DFT results

orthorhombic aluminium orthovanadate (Cmcm) | PET-OMat-S (machine-learned potential) | shear modulus (Hill average) 79.23 GPa | Young's modulus (Hill average) 190.0 GPa | Poisson's ratio (Hill average) 0.199 | longitudinal speed of sound in a polycrystal 7.773 km/s | transverse speed of sound in a polycrystal 4.766 km/s | elastic Debye temperature 698.8 K
In4Ga4P7As (Cm) | PET-OMAD-S (machine-learned potential) | shear modulus (Hill average) 34.09 GPa | Young's modulus (Hill average) 87.65 GPa | Poisson's ratio (Hill average) 0.286 | Vickers hardness (empirical estimate) 5.147 GPa
Ba2Bi5As (Cm) | MACE-MPA-0 (machine-learned potential) | shear modulus (Hill average) 12.17 GPa | Young's modulus (Hill average) 32.06 GPa | highest zone-centre vibration of the computed cell 145.8 cm⁻¹ | energy of mixing from BaAs3 and BaBi3 in the C2/m structure 40.08 meV/atom | Poisson's ratio (Hill average) 0.317 | longitudinal speed of sound in a polycrystal 2.410 km/s
tetragonal Ca2Au2Zn (P4/mbm) | PET-MAD-S 1.6 (machine-learned potential) | shear modulus (Hill average) 16.87 GPa | Young's modulus (Hill average) 45.77 GPa | elastic constant C11 59.10 GPa | elastic constant C12 50.14 GPa | elastic constant C13 45.26 GPa | elastic constant C33 81.46 GPa
monoclinic TiPtS3Se (Cm) | MACE-MPA-0+D3(BJ) (machine-learned potential) | shear modulus (Hill average) 23.19 GPa | Young's modulus (Hill average) 58.94 GPa | Poisson's ratio (Hill average) 0.271
orthorhombic LaSeO (Cmce) | SevenNet-l3i5 (machine-learned potential) | shear modulus (Hill average) 32.06 GPa | Young's modulus (Hill average) 83.97 GPa | highest zone-centre vibration of the computed cell 450.4 cm⁻¹ | Poisson's ratio (Hill average) 0.309 | longitudinal speed of sound in a polycrystal 4.348 km/s | transverse speed of sound in a polycrystal 2.284 km/s
tetragonal Sr4Zn4Bi3AsF4 (I4mm) | SevenNet-0 (machine-learned potential) | shear modulus (Hill average) 12.06 GPa | Young's modulus (Hill average) 33.27 GPa | highest zone-centre vibration of the computed cell 247.1 cm⁻¹ | energy of mixing from SrZnBiF and SrZnAsF in the P4/nmm structure 6.154 meV/atom | Poisson's ratio (Hill average) 0.380
Sc8Te9Se3 (Pm) | PET-MAD-S 1.6 (machine-learned potential) | shear modulus (Hill average) 22.48 GPa | Young's modulus (Hill average) 57.01 GPa | highest zone-centre vibration of the computed cell 245.0 cm⁻¹ | Poisson's ratio (Hill average) 0.268 | longitudinal speed of sound in a polycrystal 3.566 km/s | transverse speed of sound in a polycrystal 2.007 km/s
monoclinic ordered BiSbS0.5Te2.5 (Cm) | SevenNet-l3i5+D3(BJ) (machine-learned potential) | shear modulus (Hill average) 15.63 GPa | Young's modulus (Hill average) 40.98 GPa | Poisson's ratio (Hill average) 0.311
ZrCo2P2 (I4/mmm) | MACE-MPA-0 (machine-learned potential) | shear modulus (Hill average) 79.00 GPa | Young's modulus (Hill average) 209.4 GPa | elastic constant C11 335.1 GPa | elastic constant C12 98.18 GPa | elastic constant C13 150.2 GPa | elastic constant C33 341.2 GPa
tetragonal CaMgAgInSe4 (I-4) | PET-MAD-S 1.6 (machine-learned potential) | shear modulus (Hill average) 9.60 GPa | Young's modulus (Hill average) 26.80 GPa | highest zone-centre vibration of the computed cell 279.5 cm⁻¹ | energy of mixing from Mg2AgInSe4 and Ca2AgInSe4 in the I-42m structure -4.915 meV/atom | Poisson's ratio (Hill average) 0.395 | longitudinal speed of sound in a polycrystal 3.593 km/s
monoclinic HgTlInPbBr4 (Cm) | PBEsol | shear modulus (Hill average) 7.75 GPa | Young's modulus (Hill average) 20.56 GPa | energy of mixing from HgTl2PbBr4 and HgIn2PbBr4 in the C2/m structure -0.106 meV/atom | Poisson's ratio (Hill average) 0.327 | longitudinal speed of sound in a polycrystal 2.094 km/s | transverse speed of sound in a polycrystal 1.062 km/s